In2Al5GaTeSe3S4 (space group Cm) was studied in r2SCAN+D3(BJ), where its reciprocal of the direction-averaged inverse hole effective mass equals 0.344 m0 and its mixing energy relative to In2Al5GaTe4S4 and In2Al5GaSe4S4 in the Cm structure equals 0.634 meV atom⁻¹.

Within r2SCAN+D3(BJ), GeN4SiSn2 (space group #8) is found to have a reciprocal of the direction-averaged inverse hole effective mass of 0.586 m0 and a max. Γ phonon freq. (computed cell) of 886.5 cm-1.